DFT results

Ti (space group P63/mmc), free-standing 0.79 nm diameter [0001] nanowire, 13 atoms per repeat; RPBE on rescaled r2SCAN geometries (remark: partly reconstructed from the ideal cut; a lower magnetic state may have been missed); electronic density of states at the Fermi energy, N(EF): 0.800 states/(eV atom)
amorphous gallium-zinc oxide (5:1 Ga:Zn), Ga atom (bonded to 5 O; to 6 O without the defect; 3.77 Å from the defect) at interstitial H (charge +1; as a hydroxyl; nearest metals Ga at 2.3 Å, Ga at 2.3 Å, Ga at 2.5 Å, Ga at 3.3 Å and Ga at 3.3 Å); DFT (r2SCAN) (remark: not checked against measurements; a learned potential made the glass; without the cell's charged background, about 0.2 eV higher per unit of positive charge; with the core hole its sign may differ); Ga 1s binding energy shift without final-state effects, relative to the Ga average in the defect-free film: -0.37 eV; initial-state gallium 1s core-electron binding energy minus that of the same atom without the defect: 0.22 eV
MoP (molybdenum phosphide) (space group P-6m2, hexagonal), vacancy-mediated indium diffusion, Mo sublattice, paired with V_Mo, rich limits at the elemental references or the onset of spontaneous vacancy formation, other compounds not considered; DFT (r2SCAN) (remark: this method missed its lab check; a structure wasn't relaxed in its final electronic state; a saddle isn't fully relaxed; diffusion in real samples may be far faster); Ea for diffusion, equilibrium cv, Mo-rich: 5.83 eV; Ea for diffusion, equilibrium cv, P-rich: 4.42 eV
the aqueous cleavage of the Si-H bond of Si-H at a corner of a ten-atom cage cut from silicon and capped with H, as on a (111) face (a cluster model of silicon) by OH⁻ with N(CH3)4⁺, 3 further explicit waters, etchant at 1 mol/L, its parts already together, associative path; ωB97M-V/SMD//B3LYP-D4 (remark: this method missed its lab check); Gibbs energy change ΔG for forming the prereaction complex from the separated reactants at 25 °C: 23.8 kJ mol⁻¹; Gibbs free energy change at 25 °C from the separated reactants to transition state 1 (Si-O bond-forming step): 51.8 kJ mol⁻¹; Gibbs free energy of the first intermediate (adduct) relative to the separated reactants at 25 °C: 17.0 kJ mol⁻¹; Gibbs energy at 25 °C of the second transition state, where the silicon–hydrogen bond breaks, referenced to infinitely separated reactants: 70.1 kJ mol⁻¹; G_rel of intermediate 2 after bond scission and attachment of a new group to the center (25 °C, reference: separated reactants): 53.3 kJ mol⁻¹; G(product complex) − G(separated reactants) at 25 °C: -66.3 kJ mol⁻¹